compound  symmetry  system  experiment  method  result
Mg2PtAg  Fm-3m  -  -  DFT (r2SCAN)  density of states within about 0.2 eV of the Fermi energy 0.301 states/eV per atom; average v_F 10.92 10⁵ m/s; G_H 36.62 GPa; VRH Young's modulus 98.01 GPa; stiffness matrix element C11 121.2 GPa; stiffness matrix element C12 90.88 GPa
ScIn2AlN4  C2/m  -  -  DFT (PBEsol)  lowest optical-branch frequency at the BZ center (negative for an imaginary mode) 129.3 cm⁻¹; mean high-frequency relative permittivity 8.471; directionally averaged long-wavelength refractive index 2.910
VS2  R3m  -  -  DFT (PBEsol)  density of states within about 0.2 eV of the Fermi energy 0.713 states/eV per atom; average v_F 1.975 10⁵ m/s; spin polarization near the Fermi level -28.17 %; largest on-site spin moment 0.507 μ_B
Al3AsSb2  I-4m2  [001] axis strained uniaxially by +1.5%  -  DFT (PBEsol)  energy relative to the unstrained structure 1.072 meV per atom; uniaxial stress (tension positive) 0.879 GPa
ScIrCoIn  F-43m  -  -  DFT (r2SCAN)  calculated VBM–CBM gap 0.00 eV
Sc4S  R-3m  at 2 GPa  -  DFT (r2SCAN)  lattice parameter along the a axis 3.401 angstrom; lattice constant c 33.19 angstrom; ρ 3.175 g/cm3; mean distance to the closest neighbouring atom 2.830 angstrom; minimum distance from Sc to its nearest neighbors 2.537 angstrom; distance from scandium to the furthest atom in its first coordination sphere 3.401 angstrom
Cs2ZnSn  Cmcm  -  -  HISS  hole effective mass m_h* harmonically averaged over directions 0.881 mₑ; G_H 4.65 GPa; VRH Young's modulus 12.32 GPa; highest Γ-point phonon frequency of the simulation cell 234.9 cm⁻¹; isotropic Poisson ratio (VRH) 0.325; longitudinal sound velocity v_l (polycrystalline) 2.070 km s⁻¹
La2Hf2O7  C2/m  -  -  M06-SX  calculated minimum direct band gap 5.839 eV
BeHg4Se5  I-4  -  -  r²SCAN+SOC  V/N 26.2 Å³/atom
Bi2OS2  Ibam  -  -  DFT (r2SCAN)  V/N 22.2 Å³/atom
CaGeO  P4/nmm  same cell size and shape as CaGeN  -  DFT (PBEsol)  ρ_0λ along c 32.30 10⁻¹⁶ Ω m²
Cu3Au-type Ni3Mn  -  same cell size and shape as Ni3Pd  unstrained Ni3Mn (ordered fcc, Pm-3m): band gap 0 eV (metallic, no gap)  hybrid DFT (HSE06)  calculated VBM–CBM gap 0.00 eV